{"compound": "(111) surface of silicon with one H atop every top-layer Si atom", "system": "etch step Cl2(g) → Cl (on a further Si) + Cl (on its neighbour Si), with the surface's Si-Si and Si-Si and Si-H parted (the first reaction of Cl2 near the Si-Si back bond of (*Si)3SiH), surface unit cell of 1.15 nm²", "method": "transition-state theory on r2SCAN+rVV10", "remark": "this method missed its lab check on barriers; another bond may react more easily", "log10 of the rate per empty site in s⁻¹ for gas-phase reactant at 1 Torr crossing the barrier at 25 °C": -4.0, "log10 of the rate per empty site in s⁻¹ for gas-phase reactant at 1 Torr crossing the barrier at 250 °C": -1.2, "log10 of the rate per empty site in s⁻¹ for gas-phase reactant at 1 Torr crossing the barrier at 600 °C": 0.3, "log10 of the rate constant (s⁻¹) from the adsorbed state at 25 °C": 2.6, "log10 of the rate constant (s⁻¹) from the adsorbed state at 250 °C": 6.7}
{"compound": "amorphous SiO2 with 4.1 OH per nm²", "system": "reaction O-Si(SiCl3)Cl2* + H2O → O-Si(SiCl3)Cl(OH)* + HCl (co-reactant's ligand exchange; following O-H* + Si2Cl6 → O-Si(SiCl3)Cl2* + HCl; the grafted Si is bonded to one O of the surface; SiCl3 = trichlorosilyl), 1.45 nm² cell", "method": "transition-state theory on ωB97M-V//r2SCAN+rVV10 with a CCSD(T) cluster correction", "remark": "r2SCAN+rVV10 missed its lab check on barriers; a higher saddle may lie on the way; one patch of a glass that a learned potential made", "base-10 logarithm of the per-site rate (s⁻¹, per free site) of barrier crossing from the gas at 1 Torr and 100 °C": -3.0, "base-10 logarithm of the per-site rate (s⁻¹, per free site) of barrier crossing from the gas at 1 Torr and 200 °C": -2.2, "base-10 logarithm of the per-site rate (s⁻¹, per free site) of barrier crossing from the gas at 1 Torr and 300 °C": -1.7, "base-10 logarithm of the per-site rate (s⁻¹, per free site) of barrier crossing from the gas at 1 Torr and 400 °C": -1.3, "log10 of the rate constant in s⁻¹ from the adsorbed state at 100 °C": 1.8, "log10 of the rate constant in s⁻¹ from the adsorbed state at 200 °C": 3.7}